wurtzite-structured ZnO(0001) thin film with nitrogen-terminated WN(0001) top and bottom electrodes shorted together, 8 cation planes thick, NiAs-type WN strained to fit the film, abrupt single-domain model
functional: r2SCAN+rVV10
remark: not checked against measurements
average out-of-plane polar cation–anion displacement in the bulk: 0.63 angstrom

P4mm KNbO3(001) slab between two LaO-terminated LaNiO3(001) electrodes held at the same potential, 17 cation planes thick, ending in NbO2, cubic perovskite LaNiO3 strained to fit the film, started as one domain, polarity named as it started
functional: r2SCAN+rVV10
remark: not checked against measurements
average out-of-plane polar cation–anion displacement in the bulk: 0.14 angstrom